DFT results

Crystal; Space group; Case; Theory; Remark; Result
Nb; Im-3m; dissolved W; optB86b-vdW on r2SCAN geometries; the same calculation in r2SCAN missed its lab check on differences between solutes; equilibrium activation energy for diffusion by the vacancy mechanism, relative to its most stable site 4.10 eV
amorphous HfO2 with 6.7 OH per nm²; -; "HfCl4 adsorbed on a full inhibitor layer of trimethoxy(propyl)silane (bound by Si(nPr)(OMe)3 + H* → SiC5H13O2* + CH4O; 2.5 per nm²), 1.19 nm² cell, gas at 10 Pa"; transition-state theory on HSE06-D3(BJ)//r2SCAN+rVV10; "not checked against measurements; it binds more strongly between the inhibitors; one patch of a glass that a learned potential made; rates may be too high at low temperature; with estimated vibrations"; log10 of the equilibrium fractional coverage by the intact molecule at 250 °C, ignoring reactions -3.7
hydroxylated α-Al2O3(0001), with 15.3 bridging OH per nm²; -; "I atom (bonded to Si; accepting 2 H bonds from O; one of 2 alike) of intact adsorbed SiH2I2, coverage 0.73 per nm²"; HSE06 ΔSCF on r2SCAN+rVV10 geometries; not checked against measurements; I 3d5/2 core-level shift (CLS) from the line of I bound to Si in gas-phase SiH₂I₂ -3.40 eV
the gas-phase reaction ZnH(NEt2) → ZnH(NHEt) + C2H4; -; -; ωB97M-V//PBE0-D3(BJ); not checked against measurements; "Δ‡H at 298 K (one step) 272.1 kJ mol⁻¹; Δ‡G (one step, 298 K, 1 bar) 270 kJ mol⁻¹; Δ‡G (one step, 500 K, 1 bar) 268 kJ mol⁻¹; Δ‡G (one step, 700 K, 1 bar) 266 kJ mol⁻¹"
AlN(101̄0) fully covered with Al–NH₂ and N–H groups (one adsorbate per top-layer Al or N); -; loss peak (mostly the scissor of NH2 bonded to Al) in the infrared difference spectrum (after less before, reacting groups only, field normal to the surface, 20 cm-1 line width) of the step N-H* + MoO2Cl2 → N-MoO2Cl* + HCl, 0.9 nm² surface cell; r2SCAN+rVV10; the product may have lower forms; harmonic frequency 1555 cm⁻¹
amorphous phase of SiO₂; -; reaction Si-O + CH3OH → Si-OCH3 + H-O of one molecule with one Si-O bond, attack at the Si of one SiO4 unit, 1.63 Å bond taken as typical, leaving O shared by 2 Si with a bridging angle of 126°; transition-state theory on r2SCAN+rVV10; "not checked against measurements; a learned potential made the glass; may be several orders of magnitude too high; the highest of 2 saddles; no tunnelling or back reaction"; "decadic logarithm of the rate coefficient in s⁻¹ for a molecule in the site neighbouring the bond at 25 °C -6.1; log₁₀ of the pseudo-first-order rate constant per bond in s⁻¹, in equilibrium with gas at 1 bar and 25 °C -18.4"
fcc Ir Σ11 (113)[11̄0] symmetric tilt grain boundary containing Cu solute; -; solute coverage of one atom per 0.86 nm²; PBEsol; only its sign in r2SCAN was checked against measurements; change in ideal work of separation per segregant atom, Rice-Wang thermodynamic model, segregant at its most favourable site on either fracture surface (negative if embrittling) -0.75 eV
amorphous TiO₂ with 4.1 OH/nm²; -; "MoO2Cl2 adsorbed on a full inhibitor layer of butanethiol (bound by BuSH + OH* → C4H9S* + H2O; 2.7 per nm²), 10 Pa gas pressure, 1.46 nm² cell"; transition-state theory on HSE06-D3(BJ)//r2SCAN+rVV10; "not checked against measurements; one patch of a glass that a learned potential made; with estimated vibrations"; log10 of the equilibrium fractional coverage by the intact molecule at 400 °C, ignoring reactions -2.8
In-Ga-Zn oxide (amorphous, 4:2:3 metal atomic ratio); -; "O atom (bonded to 1 In and 3 Zn; 3.87 Å from the defect) at interstitial H (charge +1; as a hydroxyl; nearest metals Zn at 2.4 Å, Zn at 2.5 Å, Zn at 2.6 Å, In at 2.8 Å and In at 3.6 Å)"; LAK on r2SCAN geometries; "such values missed their lab check; a learned potential made the glass; includes a lasting rearrangement of the glass"; nuclear quadrupole coupling constant C_Q of ¹⁷O 2.84 MHz
reaction Ni(PF3)4(g) + SiH3N(CH3)2(g) → NiSi(s) + 4 PF3(g) + CH3NCH2(g) + 2 H2(g); -; -; RPBE//rev-vdW-DF2; this method missed its lab check, putting depositions too far uphill; "electronic contribution to the reaction energy 1.71 eV; thermodynamic driving force as ΔG of reaction at 200 °C, each gas at 1 bar -2.17 eV; thermodynamic driving force as ΔG of reaction at 300 °C, each gas at 1 bar -2.87 eV; thermodynamic driving force as ΔG of reaction at 400 °C, each gas at 1 bar -3.56 eV"
clean monoclinic ZrO₂(1̄11); -; ordered monolayer of the thiol C8H18S (R-SH → RS* + H*, R = octyl, H* on a surface anion); optB88-vdW on rev-vdW-DF2 geometries; "not checked against measurements; a small difference, which magnifies errors; at one density or more, protons moved, so the layer isn't quite the equation's product"; differential reaction energy per molecule from 2.25 to 4.51 molecules/nm² (negative = favorable) -1.6 eV
HfZrO4; P21; C on Hf's site, an ordered alloy; r2SCAN with HSE06 band edges; "the host's gap may be too narrow; the carriers probably lie mostly on the host's atoms"; "transition level (2−/0) above Ev 4.11 eV; transition level (2−/0) below Ec 1.60 eV"